MgZn2Te3 (space group Cc) | Boltzmann equation in r2SCAN+rVV10 | ratio of the best direction's lattice thermal conductivity to the worst's at 300 K by the Boltzmann equation in r2SCAN: 1.11 | lattice thermal conductivity in its worst direction at 300 K by the Boltzmann equation in r2SCAN: 11.35 W/(m K) | mean width of the phonons, as a share of their frequency, at 300 K by the Boltzmann equation in r2SCAN: 1.04 % | mean lattice thermal conductivity at 300 K by the Boltzmann equation in r2SCAN: 11.96 W/(m K)